Calculated properties

- TlZnPuS3 in Cmcm: r²SCAN+rVV10 shifted to the HSE06 gap RI at 589 nm (along a) 2.62, refractive index nb at 589 nm 2.39, index of refraction along c at a wavelength of 589 nm 2.48
- RbBiMnTe3 in P21/m: r²SCAN+rVV10 shifted to the HSE06 gap refractive index n for 589 nm light polarised at 24° to the c axis 3.06, refractive index for 589 nm light polarised at an angle of 42° to the a-axis 3.66, refractive index nb at 589 nm 3.87
- Cs2US2F2 in C2/m: r²SCAN+rVV10 shifted to the HSE06 gap refractive index for 589 nm light polarised at an angle of 13° to the a-axis 1.76, refractive index n for 589 nm light polarised at 16° to the c axis 1.91, refractive index nb at 589 nm 2.08
- Fr2NiVS4 in Fddd: r²SCAN+rVV10 shifted to the HSE06 gap RI at 589 nm (along a) 2.61, refractive index nb at 589 nm 2.19, index of refraction along c at a wavelength of 589 nm 2.26
- MnAsO4 in Pnc2: r²SCAN+U shifted to the HSE06 gap RI at 589 nm (along a) 2.29, refractive index nb at 589 nm 2.47, index of refraction along c at a wavelength of 589 nm 2.43
- NaYTeS in R3m: r²SCAN+rVV10 shifted to the HSE06 gap refractive index perpendicular to the c axis at 589 nm 2.80, index of refraction along c at a wavelength of 589 nm 2.52
- C13H13N3O4 in Pc: r²SCAN+rVV10 shifted to the HSE06 gap refractive index nb at 589 nm 1.64, refractive index for 589 nm light polarised at an angle of 12° to the a-axis 1.96, refractive index n for 589 nm light polarised at 37° to the c axis 2.01
- Ba2CdP2 in Cmc21: r²SCAN+rVV10 shifted to the HSE06 gap RI at 589 nm (along a) 3.62, refractive index nb at 589 nm 3.51, index of refraction along c at a wavelength of 589 nm 3.53
- C26H28O4 in P-1: r²SCAN+rVV10 shifted to the HSE06 gap refractive index n for 589 nm light polarised at 40° to the c axis 1.57, refractive index for 589 nm light polarised at an angle of 16° to the a-axis 1.80, refractive index n for 589 nm light polarised at 54° to the c axis 2.40
- IrF4 in Cmce: r²SCAN+rVV10 shifted to the HSE06 gap RI at 589 nm (along a) 2.38, refractive index nb at 589 nm 1.84, index of refraction along c at a wavelength of 589 nm 1.89
- Cs2U2O5F2 in C2/m: r²SCAN+U shifted to the HSE06 gap refractive index nb at 589 nm 1.79, RI at 589 nm (close to the ab-plane normal) 1.82, refractive index for 589 nm light polarised at an angle of 6° to the a-axis 1.86
- CeZr2MoO8 in Cmmm: r²SCAN+U shifted to the HSE06 gap RI at 589 nm (along a) 2.43, refractive index nb at 589 nm 2.41, index of refraction along c at a wavelength of 589 nm 2.30
- BaY2PtO5 in P4/mbm: r²SCAN shifted to the HSE06 gap refractive index perpendicular to the c axis at 589 nm 2.23, index of refraction along c at a wavelength of 589 nm 2.29
- NaDyTe2 in R-3m: r²SCAN+rVV10 shifted to the HSE06 gap refractive index perpendicular to the c axis at 589 nm 3.00, index of refraction along c at a wavelength of 589 nm 2.70
- C5H4ClGeNOS in P21/c: r²SCAN+rVV10 shifted to the HSE06 gap refractive index nb at 589 nm 2.01, refractive index n for 589 nm light polarised at 48° to the c axis 2.01, refractive index for 589 nm light polarised at an angle of 36° to the a-axis 2.08
- NaAcCd2O4 in I4/mmm: r²SCAN shifted to the HSE06 gap refractive index perpendicular to the c axis at 589 nm 2.26, index of refraction along c at a wavelength of 589 nm 2.38
- Tl3UGe2Te6 in C2/m: r²SCAN+rVV10 shifted to the HSE06 gap refractive index for 589 nm light polarised at an angle of 50° to the a-axis 4.83, refractive index nb at 589 nm 4.89, refractive index n for 589 nm light polarised at 33° to the c axis 5.23
- TlN2F in Cm: r²SCAN+rVV10 shifted to the HSE06 gap refractive index n for 589 nm light polarised at 12° to the c axis 1.68, refractive index nb at 589 nm 1.78, refractive index for 589 nm light polarised at an angle of 21° to the a-axis 1.85
- Rb2Li2ZrTe4 in C222: r²SCAN+rVV10 shifted to the HSE06 gap RI at 589 nm (along a) 2.54, refractive index nb at 589 nm 2.54, index of refraction along c at a wavelength of 589 nm 2.49
- C24H28LiN8PrS4 in I-4: r²SCAN+rVV10 shifted to the HSE06 gap refractive index perpendicular to the c axis at 589 nm 1.83, index of refraction along c at a wavelength of 589 nm 1.97
- Ac5Nb2O12 in C2/m: r²SCAN shifted to the HSE06 gap index of refraction along c at a wavelength of 589 nm 1.88, refractive index along a* (λ = 589 nm) 2.13, refractive index nb at 589 nm 2.42
- LaAgP2Se6 in P-31c: r²SCAN+rVV10 shifted to the HSE06 gap refractive index perpendicular to the c axis at 589 nm 2.96, index of refraction along c at a wavelength of 589 nm 2.61
- strontium sulfate in I41/a: r²SCAN shifted to the HSE06 gap refractive index perpendicular to the c axis at 589 nm 1.67, index of refraction along c at a wavelength of 589 nm 1.66 [experiment: SrSO4 (celestine): refractive index 1.624 (at 589 nm, orthorhombic); SrSO4 (phase not stated): refractive index 1.622 (orthorhombic)]
- LiBiGe2O6 in C2/c: r²SCAN shifted to the HSE06 gap with spin–orbit coupling refractive index for 589 nm light polarised at an angle of 10° to the a-axis 1.97, refractive index nb at 589 nm 2.00, RI at 589 nm (close to the ab-plane normal) 2.02
- KLi2AcCl6 in R3: r²SCAN+rVV10 shifted to the HSE06 gap refractive index perpendicular to the c axis at 589 nm 1.79, index of refraction along c at a wavelength of 589 nm 1.77
- CaGa2I8 in C2/m: r²SCAN+rVV10 shifted to the HSE06 gap refractive index nb at 589 nm 2.05, refractive index n for 589 nm light polarised at 4° to the c axis 2.09, refractive index at 589 nm for light polarized almost perpendicular to the bc plane 2.11
- TlCrRuO6 in P312: r²SCAN shifted to the HSE06 gap refractive index perpendicular to the c axis at 589 nm 4.40, index of refraction along c at a wavelength of 589 nm 4.17
- lithium metagermanate in C2/m: r²SCAN shifted to the HSE06 gap RI (λ = 589 nm, ⊥ ab plane) 1.77, refractive index nb at 589 nm 1.81, RI at 589 nm (along a) 1.81 [experiment: Li2GeO3 (orthorhombic, Cmc21): refractive index 1.73 (at 589 nm, single value)]
- LaAsS in Pnma: r²SCAN shifted to the HSE06 gap RI at 589 nm (along a) 4.44, refractive index nb at 589 nm 5.11, index of refraction along c at a wavelength of 589 nm 2.93
- GeWO4 in C2/c: r²SCAN+U shifted to the HSE06 gap refractive index nb at 589 nm 2.42, RI at 589 nm (close to the ab-plane normal) 2.71, refractive index for 589 nm light polarised at an angle of 5° to the a-axis 3.04
- Ba(OH)F in Pmn21: r²SCAN shifted to the HSE06 gap RI at 589 nm (along a) 1.56, refractive index nb at 589 nm 1.55, index of refraction along c at a wavelength of 589 nm 1.54
- lead tetragermanate in C2: r²SCAN shifted to the HSE06 gap with spin–orbit coupling refractive index n for 589 nm light polarised at 13° to the c axis 1.88, refractive index nb at 589 nm 1.94, refractive index for 589 nm light polarised at an angle of 38° to the a-axis 1.95 [experiment: PbGe4O9 (otjisumeite): refractive index 1.92 (single crystal, at 589 nm, least principal value)]